First-principles data

crystal  system  method  remark  result
clean Cu(110)  ordered monolayer of the carboxylic acid C9H18O2 (R-COOH → RCOO* + ½ H2, R = octyl), areal density 5.58 nm⁻², 1-molecule supercell  optB88-vdW on rev-vdW-DF2 geometries  not checked against measurements; a thicker slab binds a little more weakly  reaction energy per molecule (from the uncoated surface and the gas, negative if favourable) -2.09 eV
clean Pt(111)  ordered monolayer of the carboxylic acid C13H23F3O2 (R-COOH → RCOO* + ½ H2, R = 12,12,12-trifluorododecyl), areal density 4.28 nm⁻², 2-molecule supercell  BEEF-vdW on rev-vdW-DF2 geometries  not checked against measurements  reaction energy per molecule (from the uncoated surface and the gas, negative if favourable) -0.73 eV; work function of the uncoated surface 5.92 eV
uncoated wurtzite-phase ZnO (10-10)  ordered monolayer of the alcohol C4H10O (R-OH → RO* + H*, R = butyl, H* on a surface anion), areal density 3.98 nm⁻², 2-molecule supercell  optB88-vdW on rev-vdW-DF2 geometries  not checked against measurements; protons moved, so the layer isn't quite the equation's product  reaction energy per molecule (from the uncoated surface and the gas, negative if favourable) -1.85 eV
clean Al(111)  ordered monolayer of the thiol C12H23F3S (R-SH → RS* + ½ H2, R = 12,12,12-trifluorododecyl), areal density 4.84 nm⁻², 1-molecule supercell  BEEF-vdW on rev-vdW-DF2 geometries  not checked against measurements; a thicker slab binds a little more weakly  reaction energy per molecule (from the uncoated surface and the gas, negative if favourable) -1.62 eV